At the SCAN level, a Ga substitutional on Sn in HfSnSe4 (No. 164) (1 in 6) (remark: doubtful: the moment doesn't fit the electron count, so bands are partly filled on this k-mesh) shows a net spin moment of the cell of 0.891 μB and a largest spin moment on one atom of 0.111 μB.
At the r2SCAN+rVV10 level, a neutral I monovacancy in K2FeO6I (No. 225) (40-atom cell) (remark: not the ground state; doubtful: the moment doesn't fit the electron count, so bands are partly filled on this k-mesh) shows a net spin moment of the cell of 13.67 μB and a largest spin moment on one atom of 4.045 μB.
According to r2SCAN meta-GGA, a neutral Cd monovacancy in K4CdBi2 (No. 166) (28-atom cell) has a net spin moment of the cell of 0.000 μB and a largest spin moment on one atom of 0.000 μB.
According to optB88-vdW, a Hg substitutional on Na in NaAg3HfS4 (No. 215) (1 in 4) has a net spin moment of the cell of 0.998 μB and a largest spin moment on one atom of 0.308 μB.
According to BEEF-vdW, a Bi substitutional on Ta in trirutile Ta2VO6 (1 in 8) (remark: not the ground state) has a net spin moment of the cell of 10 μB and a largest spin moment on one atom of 2.181 μB.
At the r2SCAN+rVV10 level, a Ga substitutional on Ge in CaTiGeO5 (No. 15) (1 in 4) shows a net spin moment of the cell of 1 μB and a largest spin moment on one atom of 0.281 μB.
At the DFT-LDA level, S substituting for O (site 3 of 4) in Na2H2Ni3P2O10 (P-1) (1 in 20) shows a net spin moment of the cell of 12 μB and a largest spin moment on one atom of 1.561 μB.
At the r2SCAN meta-GGA level, Cl substituting for O in K3WO3F3 (R3) (1 in 9) shows a net spin moment of the cell of 1 μB.
At the PBE0 level, a Ga substitutional on Mg in BaMg2FeH8 (No. 164) (1 in 6) (remark: doubtful) shows a net spin moment of the cell of 0.000 μB and a largest spin moment on one atom of 0.000 μB.
According to optB88-vdW, a Zn substitutional on Ni in tetragonal Sr2NiWO6 (1 in 4) has a net spin moment of the cell of 6 μB and a largest spin moment on one atom of 1.591 μB.
At the r2SCAN meta-GGA level, a neutral Ba monovacancy in Ba2CN2Br2 (No. 12) (28-atom cell) shows a net spin moment of the cell of 2 μB and a largest spin moment on one atom of 0.246 μB.
At the WC level, Bi substituting for S (site 2 of 3) in Cd3Zn4S3Te4 (R3m) (1 in 9) (remark: doubtful) shows a net spin moment of the cell of 0.002 μB and a largest spin moment on one atom of 0.001 μB.
At the r2SCAN meta-GGA level, P substituting for O (next to 3 Sn) in Mn2Sn3O8 (C2/m) (1 in 16) shows a net spin moment of the cell of 19 μB and a largest spin moment on one atom of 4.290 μB.
At the optB88-vdW level, Fe substituting for Li (site 1 of 2) in hexagonal LiO (P63/mmc) (1 in 36) shows a net spin moment of the cell of 3 μB and a largest spin moment on one atom of 2.968 μB.
According to DFT-LDA, a neutral Sb monovacancy in Al3As2Sb (No. 186) (48-atom cell) (remark: doubtful: the moment doesn't fit the electron count, so bands are partly filled on this k-mesh) has a net spin moment of the cell of 0.579 μB and a largest spin moment on one atom of 0.151 μB.
According to DFT-LDA, Ag substituting for Sn in LiNbO3-type ZnSnO3 (R3c) (1 in 8) has a net spin moment of the cell of 0.999 μB and a largest spin moment on one atom of 0.323 μB.
At the DFT (PBEsol) level, a C substitutional on N in Li2CeN2 (No. 164) (1 in 12) shows a net spin moment of the cell of 1 μB and a largest spin moment on one atom of 0.246 μB.
According to r2SCAN+D3(BJ), a neutral vanadium monovacancy in scheelite ScVO4 (24-atom cell) has a net spin moment of the cell of 5 μB and a largest spin moment on one atom of 0.993 μB.
At the r2SCAN+rVV10 level, a neutral Ni monovacancy (next to 6 Fe and 6 Ni) in Fe3PtNi4 (No. 166) (32-atom cell) (remark: doubtful) shows a net spin moment of the cell of 48.33 μB.
At the r2SCAN meta-GGA level, a neutral Al monovacancy (next to 3 As and 1 Sb) in Al3AsSb2 (No. 186) (48-atom cell) (remark: doubtful: the moment doesn't fit the electron count, so bands are partly filled on this k-mesh) shows a net spin moment of the cell of 1.533 μB and a largest spin moment on one atom of 0.272 μB.
According to DFT (PBEsol), a neutral Si monovacancy (site 7 of 10) in Sn3GeSi10 (No. 160) (42-atom cell) (remark: doubtful: it relaxed to a cell whose proportions differ from the given one's by over 8%) has a net spin moment of the cell of 0.493 μB and a largest spin moment on one atom of 0.080 μB.
According to PBEsol+D3, a neutral In monovacancy (site 1 of 3) in In3AlAs2Sb2 (No. 1) (32-atom cell) (remark: doubtful) has a net spin moment of the cell of 0.000 μB and a largest spin moment on one atom of 0.000 μB.
At the r2SCAN meta-GGA level, Hf substituting for Co (site 1 of 2) in C14 TaCo2 (P63/mmc) (1 in 24) (remark: doubtful: two programs disagree under PBEsol) shows a net spin moment of the cell of 34.94 μB.
According to r2SCAN+rVV10, a Br substitutional on S (site 1 of 2) in Cs2Ni3S4 (No. 194) (1 in 16) has a net spin moment of the cell of 1 μB and a largest spin moment on one atom of 0.262 μB.
At the N12 level, a Sb substitutional on Se (site 5 of 6) in Cd3Hg2ZnSe6 (No. 6) (1 in 12) (remark: doubtful: the moment doesn't fit the electron count, so bands are partly filled on this k-mesh) shows a net spin moment of the cell of 0.629 μB and a largest spin moment on one atom of 0.111 μB.
At the N12 level, a neutral Sr vacancy in BaSrSi (F-43m) (24-atom cell) shows a net spin moment of the cell of 2 μB and a largest spin moment on one atom of 0.119 μB.
According to HSE06 hybrid DFT, a Cu substitutional on Fe in Fe2O3 (No. 167) (1 in 16) (remark: doubtful) has a net spin moment of the cell of 73 μB and a largest spin moment on one atom of 4.267 μB.
At the DFT (PBEsol) level, a neutral O self-interstitial in KCr3O8 (No. 2) (36-atom cell) (remark: doubtful: it relaxed to a cell whose proportions differ from the given one's by over 8%) shows a net spin moment of the cell of 9 μB and a largest spin moment on one atom of 2.110 μB.
At the r2SCAN meta-GGA level, a neutral P monovacancy in BeGePAs (No. 24) (64-atom cell) shows a net spin moment of the cell of 1 μB and a largest spin moment on one atom of 0.131 μB.
According to AM05, a neutral Y vacancy in Y2Sc4AlN7 (R-3m) (42-atom cell) (remark: doubtful) has a net spin moment of the cell of 0.002 μB and a largest spin moment on one atom of 0.001 μB.
At the DFT (PBEsol) level, a Pt substitutional on Bi in rhombohedral BiAlO3 (1 in 8) shows a net spin moment of the cell of 1 μB and a largest spin moment on one atom of 0.453 μB.
At the DD-RSH-CAM level, a C substitutional on O (3-fold site) in GdNbO4 (No. 15) (1 in 16) shows a net spin moment of the cell of 30 μB and a largest spin moment on one atom of 7.011 μB.